DFT results

[PBE0-D3(BJ)//ωB97X-D3(BJ)] gas-phase DEA channel SiF(SH) + e⁻ → SiF⁻ + SH (remark: not checked against measurements): 0 K thermochemical limit for the reaction = 2.77 eV
[r2SCAN-D4//ωB97X-D3(BJ)] gas-phase dissociative ionization e⁻ + TeMe2 → TeMe⁺ + CH3 + 2 e⁻ (remark: not checked against measurements): 0 K thermochemical limit for the reaction = 10.33 eV
[CCSD(T)//ωB97X-D3(BJ)] gas-phase dissociative electron attachment e⁻ + Si(allyl)H3 → SiH3⁻ + allyl (remark: not checked against measurements): 0 K thermochemical limit for the reaction = 1.69 eV
[r2SCAN-D4//ωB97X-D3(BJ)] gas-phase dissociative electron attachment e⁻ + Ru(EtCp)(dmpd) → Ru(dmpd) + EtCp⁻, dmpd: 2,4-dimethylpentadienyl (remark: not checked against measurements): 0 K thermochemical limit for the reaction = 3.63 eV